amorphous Al73Si16Ti11 oxide by r2SCAN+rVV10 (remark: a learned potential made the glass) => harmonic phonon specific heat at 500 K 0.977 J/(g K), harmonic phonon specific heat at 600 K 1.03 J/(g K)
non-crystalline Ti0.6Nb0.26Hf0.14O2.13 by r2SCAN+rVV10 (remark: a learned potential made the glass) => site-averaged Hf Born charge 5.52 e, site-averaged Nb Born charge 6.32 e, site-averaged O Born charge -2.60 e, site-averaged Ti Born charge 5.17 e